First-principles data

[PET-MAD-S 1.6 (machine-learned potential)] trigonal Hf5TaC2 [P3m1, trigonal]: shear modulus (VRH average) = 73.81 GPa, aggregate Young's modulus Y (VRH) = 185.7 GPa, elastic modulus C11 = 256.2 GPa, elastic modulus C12 = 78.15 GPa, elastic modulus C13 = 51.86 GPa, elastic modulus C33 = 273.8 GPa
[GGA-PBEsol] UNI, neutral vacant N site (Va_N) in a sheet, periodic cell with 24 atoms: geometric thickness (center to center of the outermost atoms) = 6.155 Å, average outward displacement of the defect's nearest neighbors = 0.078 Å, largest displacement of a host atom = 0.096 Å
[HSE] CuZn2AlTe4 [I-42m], Pb substituting for Al, 1 in 5: energy of substitution = 1.74 eV
[PET-OMat-S (machine-learned potential)] rhombohedral ordered ScSe0.5S0.5 [R3m, rhombohedral] (remark: without LO-TO splitting): highest phonon wavenumber at q = 0 (without LO–TO splitting) = 337 cm-1
[HSE12] tetragonal VRu3Ge2 (101) [P4/mmm, tetragonal], film 8.5 angstroms in thickness (remark: doubtful: it includes the strain energy of another functional's geometry): E_surf = 2.67 J m⁻²
[rVV10] monoclinic Hf2ZrNbS8 [Pm, monoclinic]: electronic density of states near the Fermi level (within about 0.4 eV) = 0.335 states/eV per atom
[RPA@r²SCAN] CoNi3B4 [Cm]: E_f = -0.18 eV/atom
[HSE] tetragonal BaPtAl6 [P4/mmm, tetragonal], neutral Pt interstitial (Pt_i), periodic cell with 32 atoms: electronic density of states near the Fermi level (within about 0.4 eV) = 0.234 states/eV per atom
[BEEF-vdW] monoclinic Bi2O2Se (100) [C2/c, monoclinic], film 16.5 angstroms in thickness: valence band maximum below the vacuum level = 4.70 eV; vs experimental value: Bi2O2Se (I4/mmm): ionisation energy 5.1 eV (n-type, valence band level)
[PET-OMat-S (machine-learned potential)] cubic RhPtGe [F-43m, cubic], neutral Pt on the Rh site (Pt_Rh), 24-atom supercell, referenced to the pure elements: formation enthalpy = 0.02 eV
[GGA-PBEsol] orthorhombic SrMg5In6 [Cmmm, orthorhombic]: electronic density of states near the Fermi level (within about 0.4 eV) = 0.405 states/eV per atom, shear modulus (VRH average) = 13.78 GPa, aggregate Young's modulus Y (VRH) = 37.13 GPa, Poisson's ratio (Voigt–Reuss–Hill average) = 0.347, aggregate compressional wave velocity VP = 3.368 km/s, shear sound speed (polycrystalline) = 1.630 km/s
[r²SCAN+D3(BJ)] orthorhombic ordered SnS0.5Se1.5 [Pmn2_1, orthorhombic], 2D sheet, 1-layer: calculated Eg = 1.15 eV